[PBE+D3(BJ)] trigonal Al8Te2Se3S3 [No. 156], lattice parameters set to Ga8Te2Se3S3 values (remark: without LO-TO splitting): highest-frequency Γ mode without LO–TO splitting = 461 cm^-1
[LDA] Zr2CN [R-3m] (remark: doubtful: it includes the strain energy of another functional's geometry): E_form = -1.63 eV/atom
[PBEsol] cubic magnesium fluoride [No. 205], external pressure of 20 GPa: static dielectric constant = 13.1 [observed: MgF2 (P42/mnm) at ambient pressure: static permittivity 5.5]
[PET-OMat-S (machine-learned potential)] orthorhombic CoPtGeSi [No. 25]: isotropic shear modulus μ (Hill approximation) = 55.35 GPa, E_Hill = 150.1 GPa, Poisson's ratio ν_H in the Hill approximation = 0.356, polycrystalline longitudinal elastic wave velocity v_l = 4.831 km/s, transverse acoustic velocity v_T in polycrystalline form = 2.285 km/s, Debye temperature from elastic constants = 318.4 K
[MACE-MPA-0 (machine-learned potential)] NbOS [Pmn21] (remark: without LO-TO splitting): highest-frequency Γ mode without LO–TO splitting = 385 cm^-1
[SevenNet-0+D3(BJ) (machine-learned potential)] Mg2Zn5STe6 [R3m]: E_form = -0.54 eV/atom
[SevenNet-l3i5+D3(BJ) (machine-learned potential)] triclinic Si11GeN16 [No. 1], -2% [001] uniaxial strain: strain energy = 4.228 meV/atom, σ_uniaxial (tensile > 0) = -6.350 GPa
[PBEsol] In2GaAlO6 [Cm], -3.6% biaxial strain in the (100) plane: cell volume per atom = 11.2 A^3/atom
[MACE-MPA-0 (machine-learned potential)] monoclinic Ta3W3C5 [No. 8]: B_0 = 276 GPa
[rev-vdW-DF2] Sn3GeO4 [Cm], at 2 GPa: average electron effective mass = 0.31 m_0
[LDA] trigonal SnMoSeTe3 [No. 156] (remark: doubtful: it includes the strain energy of another functional's geometry): E_form = -0.12 eV/atom
[r2SCAN] trigonal YAlN2 [No. 156]: average electron effective mass = 0.32 m_0